Calculated properties

With r2SCAN, we obtain for Fe5Si [P-3m1] a total magnetic moment per atom of 2.08 μ_B/atom.
Calculations on Pb2UO5 [No. 60] with HSE06+D3 yield a formation energy per atom of -2.13 eV per atom.
Calculations on PdAu3S4 [No. 65] with r2SCAN yield a total magnetic moment per atom of 0.00 μ_B/atom.
With r2SCAN, we obtain for Li2Y2Ge3 [Cmcm] a bulk modulus B of 70 GPa.
With HSE06, we obtain for Ti3O3N2 [No. 36] a calculated minimum direct energy gap of 2.90 eV and a crystallographic density D_x of 4.06 g/cm³.
With r2SCAN, we obtain for Sr2Ga2O5 [No. 46] a V/N of 13.2 A^3/atom.
With DD-r²SCANH with spin-orbit coupling, we obtain for Ga5O6N [No. 12] a calculated VBM–CBM gap of 4.76 eV.
Calculations on LaMgIn [No. 189] with r2SCAN yield a total magnetic moment per atom of 0.00 μ_B/atom.
Calculations on the (111) surface of PbLa8Ta3O21 [C2/m] with r2SCAN (remark: may be polar) yield an E_surf of 1.02 J/m^2.
With r2SCAN, we obtain for the Li2Mg3Ni(10-11) surface [No. 164] (spin-paired calculation) an E_surf of 0.80 J/m^2.
Calculations on Fe2AlC [No. 194] with r2SCAN yield a formation energy per atom of 0.04 eV per atom.
With PBEsol, we obtain for Ta3VC4 [Pm-3m] a formation energy per atom of -0.60 eV per atom.